Calculated properties

Compound & Symmetry & Method & Density of states within about 0.4 eV of the Fermi energy [states/eV per atom] \\
\hline
Ti$_4$Mo$_2$Ge$_5$ & C2/c, no. 15 & r²SCAN & 0.579 \\
Sc$_4$FeBi & C2/c, no. 15 & HSE & 0.597 \\